crystal	space group	system	functional	remark	result
Re2WS5Te	P3m1	using the WTa2S5Te cell parameters	r2SCAN+D3(BJ)+SOC	-	electronic DOS in a window of about ±0.2 eV centered on the Fermi energy 0.514 states/eV per atom
ZrTi4C5	I4/m	-	r2SCAN meta-GGA	-	electronic DOS in a window of about ±0.2 eV centered on the Fermi energy 0.128 states/eV per atom
Mn2W	C2/m	-	DFT (PBEsol)	-	electronic DOS in a window of about ±0.2 eV centered on the Fermi energy 1.106 states/eV per atom; spin polarisation near the Fermi level 45.96 %; modulus of rigidity (Hill average) 87.41 GPa; polycrystalline Young's modulus (Hill) 235.3 GPa; maximum site-projected spin moment 1.815 μ_B; Poisson's ratio νH in the Hill approximation 0.346
Zn2SrP	I-4m2	-	r2SCAN meta-GGA	-	electronic DOS in a window of about ±0.2 eV centered on the Fermi energy 0.317 states/eV per atom; avg. Fermi velocity vF 5.954 10⁵ m/s; orientationally averaged unscreened plasma frequency 3.833 eV; ωp (basal plane) 4.077 eV; intraband plasma energy for polarisation parallel to the c axis 3.289 eV; product of resistivity and electron mean free path, averaged over directions 21.44 10⁻¹⁶ Ω m²
Co2V	Immm	-	DFT (PBEsol)	-	electronic DOS in a window of about ±0.2 eV centered on the Fermi energy 1.405 states/eV per atom; avg. Fermi velocity vF 2.398 10⁵ m/s; spin polarisation near the Fermi level -36.54 %; modulus of rigidity (Hill average) 95.20 GPa; polycrystalline Young's modulus (Hill) 252.5 GPa; maximum site-projected spin moment 0.788 μ_B
AgPt2Nb	P4/mmm	-	mBEEF	-	electronic DOS in a window of about ±0.2 eV centered on the Fermi energy 0.608 states/eV per atom; avg. Fermi velocity vF 4.304 10⁵ m/s
W2AlC	P63/mmc	-1.5% biaxial strain in the (10-10) plane	mBEEF	-	electronic DOS in a window of about ±0.2 eV centered on the Fermi energy 0.538 states/eV per atom; strain energy Es 8.044 meV atom⁻¹; mean biaxial stress (tension positive) -6.823 GPa
ZnPtSr2N	P4/mmm	-	vdW-DF3-opt2	-	electronic DOS in a window of about ±0.2 eV centered on the Fermi energy 0.645 states/eV per atom
AlPt2ZrCa	I-4m2	-	DFT (PBEsol)	-	electronic DOS in a window of about ±0.2 eV centered on the Fermi energy 0.776 states/eV per atom; orientationally averaged unscreened plasma frequency 3.572 eV; ωp (basal plane) 3.772 eV; intraband plasma energy for polarisation parallel to the c axis 3.133 eV; product of resistivity and electron mean free path, averaged over directions 15.13 10⁻¹⁶ Ω m²; in-plane ρ0 × λ (⊥ c) 13.34 10⁻¹⁶ Ω m²
Cu2Pt3Ca	P6/mmm	using the BaPt3Cu2 cell parameters	HSE12s+SOC	doubtful	electronic DOS in a window of about ±0.2 eV centered on the Fermi energy 0.290 states/eV per atom
PdBaAs	P-6m2	-	HSE06 hybrid DFT	-	electronic DOS in a window of about ±0.2 eV centered on the Fermi energy 0.365 states/eV per atom; avg. Fermi velocity vF 7.044 10⁵ m/s
Au3AsTe4	I-42m	+0.75% (001) biaxial strain	DFT-LDA	-	electronic DOS in a window of about ±0.2 eV centered on the Fermi energy 0.476 states/eV per atom
Zr2As	I4/mmm	-	mTASK	-	electronic DOS in a window of about ±0.2 eV centered on the Fermi energy 0.511 states/eV per atom
Z phase (CrTaN)	-	-0.5% (100) biaxial strain	HSE06 hybrid DFT	-	electronic DOS in a window of about ±0.2 eV centered on the Fermi energy 0.269 states/eV per atom; strain energy Es 1.068 meV atom⁻¹; mean biaxial stress (tension positive) -3.221 GPa
Cu2Ni6C	Fm-3m	using the Ni6Zn2C cell parameters	HSE06 hybrid DFT	-	electronic DOS in a window of about ±0.2 eV centered on the Fermi energy 0.331 states/eV per atom
WRuN	Imma	-	r2SCAN+SOC	-	electronic DOS in a window of about ±0.2 eV centered on the Fermi energy 0.558 states/eV per atom